Calculated properties

Compound; Space group; Case; experimental value; Method; Result
titanium carbosilicide MAX phase; -; -; -; r2SCAN meta-GGA; magnetization M 0.00 μ_B/atom
Fe2CoGa; F-43m; -; Fe2CoGa (L2_1, Fm-3m): saturation moment per atom = 1.27 μB; r2SCAN meta-GGA; magnetization M 1.60 μ_B/atom
CaSrOBrCl; C2/m; (101)-oriented surface; -; r2SCAN meta-GGA; surface energy per unit area 0.35 J/m2
Nb₄Ta₆Ac₅Cs₅O₃₅; P4; -; -; r2SCAN meta-GGA; magnetization M 0.00 μ_B/atom
PbBaS₄; I4; (103)-oriented surface; -; r2SCAN meta-GGA; surface energy per unit area 0.46 J/m2
HfIn₂O₅; Cmcm; -; -; r2SCAN meta-GGA; bulk modulus B 165 GPa
Sr3Bi2Al2O3; P63; -; -; r²SCANh; "calculated Eg^dir 2.01 eV; calculated band gap in the presence of spin-orbit coupling 1.54 eV; theoretical density 5.20 g/cm3; E_hull (compound itself excluded from the hull) 71 meV/atom"
LiMg2Zn3Be3ScSe10; Pm; -; -; r2SCAN meta-GGA; mean atomic volume 21.1 Å³ per atom